compound; case; functional; remark; result
a-Si₄O₅N₂; reaction Si-O + H2 → Si-H + H-O of one molecule with one Si-O bond, in the reaction product, for a 1.65 Å bond chosen as representative, where the Si under attack was bound to 2 O and 2 N and the departing O to 2 Si at 139° to the bond; r2SCAN+rVV10; a learned potential made the glass; "Si(attacked)–O(leaving) distance 2.94 Å; Si–H distance (attacked atom to the molecule's attacking atom) 1.43 Å; H···H distance (attacking atom of the molecule to transferred atom) 1.94 Å; O(leaving)–H(transferred) distance 0.97 Å"
a-La₂Si₂O₇; reaction Si-O + HF → Si-F + H-O of one molecule with one Si-O bond, at one 1.64 Å bond picked for a low product, with the attacked Si bonded to 4 O, and the leaving O to 1 Si and 2 La at angles of 96° and 108° to the bond, with the molecule beside it, before it reacts; r2SCAN+rVV10; "a learned potential made the glass; other bonds change too"; "Si(attacked)–O(leaving) distance 1.65 Å; r(Si_attacked–F_molecule) 3.83 Å; interatomic distance between the reacting molecule's F and the migrating H 1.05 Å; O(leaving)–H(transferred) distance 1.34 Å"